orthorhombic Ta2Ir5Si [Pmm2] by DFT-r2SCAN -> net magnetization 0.00 μB/atom
orthorhombic aluminium nitride (AlN) [Pnma], ISPIN = 1 by DFT-r2SCAN -> E_f -1.50 eV/atom [expt.: AlN (hexagonal, P63mc): formation enthalpy = -318 kJ/mol (298 K)]
RhZrSbSe5 [Pm], no spin by r2SCAN+rVV10 -> V/N 25.6 Å3/atom
orthorhombic potassium monoferrite (KFeO2) [Pbca], (102) surface plane by DFT-r2SCAN -> specific surface energy 0.90 J/m^2